| compound | symmetry | system | method | remark | result |
|---|---|---|---|---|---|
| Au₂YMg₂ | I4/mmm, #139 | (100) slab, slab thickness = 8.1 Å | r²SCAN | doubtful | density of states N(E) averaged over approximately E_F ± 0.2 eV 0.492 states/eV per atom |
| BiHf₄AsP₂ | P6̄m2, #187 | (112̄0) slab, slab thickness = 9.3 Å | PBEsol | - | work function φ 4.03 eV |
| Al₂Pd | - | film, in (110) orientation,, about 15 Å thick, with silicon in place of the outermost aluminum | r²SCAN | - | density of states N(E) averaged over approximately E_F ± 0.2 eV 0.444 states/eV per atom |
| thortveitite (Sc₂Si₂O₇) | - | Cr_{Si} center, 1 out of 8 | BEEF-vdW | - | total magnetic moment per cell 2 μ_B; maximum local spin moment 1.784 μ_B |
| ordered Rb₀.₅K₀.₅Au | Amm2, #38 | (010) slab, slab thickness = 9.3 Å | PBEsol | doubtful: the cells may differ in a second way, such as a distortion that only some of them made, so their differences needn't come from the stated change | surface energy γ 0.33 J m-2 |
| SnGe₄Si₇ | P3m1, #156 | - | HSE06 | - | calculated max. energy gap near E_F 0.296 eV; calculated gap between the highest occupied and lowest unoccupied levels 0.296 eV |
| Sc₅AsTe₅ | C2/m, #12 | - | PET-OMat-S (machine-learned potential) | - | V/N 26.5 Å3/atom |
| AlPtHf | P6̄2m, #189 | (101̄0) slab, slab thickness = 18.4 Å | r²SCAN | - | average distance from each atom to its closest neighbor 2.644 Å; film thickness (nucleus to nucleus) 16.71 Å; shortest interatomic contact 2.550 Å |